Computed values

Within rev-vdW-DF2, HCOOH* → CHOH* + O* on Rh(111) with 1.3 hfac ligands per nm² preadsorbed (1.57 nm² cell, hfac: hexafluoroacetylacetonate) (remark: the barrier may be too high, as the path starts above the reactants' lowest state) is found to have a d(O–C) at the transition state for the bond being cleaved of 1.99 Å, a ν‡ (magnitude of the imaginary frequency, fixed slab) of 400 cm^-1, a net adsorbate charge at the transition state from Bader analysis of -0.44 e and a ZPE correction to Ea,fwd of -0.05 eV.
HCOOH* dissociation to CHOH* + O* on O/Ru(0001) with an initial coverage of 5.9 O atoms/nm² (simulation cell of 1.02 nm² in the surface plane) was studied in rev-vdW-DF2 (remark: the barrier may be too high, as the path starts above the reactants' lowest state), where its d(O–C) at the transition state for the bond being cleaved equals 1.95 Å, its ν‡ (magnitude of the imaginary frequency, fixed slab) equals 382 cm^-1, its net adsorbate charge at the transition state from Bader analysis equals -0.56 e and its ZPE correction to Ea,fwd equals -0.04 eV.